First-principles data

Crystal & Space group & System & Functional & Remark & Result \\
\hline
neptunium diarsenide & P4/nmm, No. 129 & V_Np (q = 0) center, 24-atom cell, As-rich growth conditions & PBEsol & - & E_f 2.24 eV \\
Ta₅CdSe₁₂ & P3, No. 143 & near pair & r2SCAN+D3(BJ) & doubtful: it includes the strain energy of another functional's geometry & pair binding energy (negative = bound) -0.237 eV \\
Pt₄Cu₃Al & C2/m, No. 12 & - & r2SCAN+rVV10 & - & density of states within about 0.4 eV of the Fermi energy 0.412 states/eV per atom \\
Rb₃As₂ & C2/c, No. 15 & Ba_Rb center (10-fold site), site fraction 1/18 & r2SCAN & - & density of states within about 0.4 eV of the Fermi energy 0.796 states/eV per atom \\
SrCaNCl & R3m, No. 160 & (112̄0) facet, 11.2 Å slab & PBEsol & - & surface energy 0.86 J m-2 \\
CuInHfO₄ & Pmc2₁, No. 26 & V_O (q = 0) center (next to 2 Cu and 1 Hf), calculated in a cell of 28 atoms & r2SCAN-L & - & density of states within about 0.4 eV of the Fermi energy 0.190 states/eV per atom \\
LuPdSn & P31m, No. 157 & - & PBEsol & - & density of states within about 0.4 eV of the Fermi energy 0.381 states/eV per atom \\
MnFe₄Ni₁₅ & P4/mmm, No. 123 & Mo_Fe center (site 1 of 2), 12.5% Mo doping & r2SCAN & - & unit-cell parameter a 3.530 Å; c 17.67 Å; average bond length at the dopant site (12 nearest neighbors) 2.513 Å; volumetric strain based on volume per atom 0.927 % \\